Computed values

transition-state theory on optB88-vdW//r2SCAN+rVV10 gives the reaction O-H* + MoO2Cl2 → O-MoO2Cl* + HCl at a full inhibitor layer of bis(dimethylamino)dimethylsilane (bound by SiMe2(NMe2)2 + H* → SiC4H12N* + C2H7N; 0.7 per nm²) on methylated amorphous SiO2 (a model of SiOCH), with 2.8 Si-CH3 and 1.4 OH per nm² (1.45 nm² cell, gas at 10 Pa) (remark: not checked against measurements; one patch of a glass that a learned potential made; the slab may have a lower form; with estimated vibrations) a log10 of net reaction events per site per second at 250 °C, disregarding competing reactions of -4.4, a log10 of net reaction events per site per second at 400 °C, disregarding competing reactions of -3.5 and a log10 of net reaction events per site per second at 550 °C, disregarding competing reactions of -2.8.

transition-state theory on r2SCAN+rVV10 gives the reaction RuO2(μ-O)2* + H2 → (RuO2(μ-O)2·H2)* (with its H-H bond parted) on amorphous Si3N4 with 4.3 NH2 and 4.3 NH per nm², carrying the product of RuO4 → RuO4* (with new covalent bonds) (1.16 nm² supercell, gas pressure 10 Pa) (remark: not checked against measurements; a spin crossing wasn't calculated; its edge-sharing tetrahedra may be unusually reactive; one patch of a glass that a learned potential made; the precursor's own reaction is doubtful; the slab has a lower form) a log10 of net reaction events per site per second at 150 °C, disregarding competing reactions of -5.6, a log10 of net reaction events per site per second at 250 °C, disregarding competing reactions of -4.1, a log10 of net reaction events per site per second at 350 °C, disregarding competing reactions of -3.0 and a log10 of net reaction events per site per second at 450 °C, disregarding competing reactions of -2.3.

transition-state theory on rev-vdW-DF2//r2SCAN+rVV10 predicts that the reaction MoCp2H2 → C10H11Mo* + H* (by C-H scission; MoCp2H2 = bis(cyclopentadienyl)dihydridomolybdenum) at a full inhibitor layer of acetylacetone (enol) (bound by Hacac → C5H7O2* + ½ H2; 2.7 per nm²) on bare W(110) (1.48 nm² cell, gas at 10 Pa) (remark: not checked against measurements; assumes that the H is carried off; the inhibitors move aside, over an unknown barrier; with estimated vibrations) has a log10 of net reaction events per site per second at 150 °C, disregarding competing reactions of -26.1, a log10 of net reaction events per site per second at 250 °C, disregarding competing reactions of -21.4 and a log10 of net reaction events per site per second at 350 °C, disregarding competing reactions of -18.1.

transition-state theory on r2SCAN+rVV10 gives the reaction [C4H9S]* + Hf(MeCp)2Me(OMe) → Me* + [C4H9S]Hf(MeCp)2(OMe) (Hf(MeCp)2Me(OMe) = methoxo(methyl)bis(methylcyclopentadienyl)hafnium) at a full inhibitor layer of butanethiol (bound by BuSH → C4H9S* + ½ H2; 5.7 per nm²), less one molecule per cell, on pristine Ru(0001) (1.57 nm² supercell, gas pressure 10 Pa) (remark: not checked against measurements; from a constrained structure, not a true saddle; the final products' energy is unknown; with estimated vibrations) a log10 of net reaction events per site per second at 150 °C, disregarding competing reactions of -40.2, a log10 of net reaction events per site per second at 250 °C, disregarding competing reactions of -33.4 and a log10 of net reaction events per site per second at 350 °C, disregarding competing reactions of -28.7.

transition-state theory on rev-vdW-DF2//r2SCAN+rVV10 predicts that the reaction O-H* + HfCp(NMe2)3 → O-Hf(C5H5)(NMe2)2* + HNMe2 (HfCp(NMe2)3 = (cyclopentadienyl)tris(dimethylamido)hafnium) at a full inhibitor layer of ethanol (bound by EtOH + OH* → C2H5O* + H2O; 5.9 per nm²), less one molecule per cell, on OH-terminated amorphous HfO2 (6.7 OH nm⁻²) (1.19 nm² supercell, gas pressure 10 Pa) (remark: not checked against measurements; one patch of a glass that a learned potential made; with estimated vibrations) has a log10 of net reaction events per site per second at 150 °C, disregarding competing reactions of -28.8, a log10 of net reaction events per site per second at 250 °C, disregarding competing reactions of -24.7 and a log10 of net reaction events per site per second at 350 °C, disregarding competing reactions of -21.9.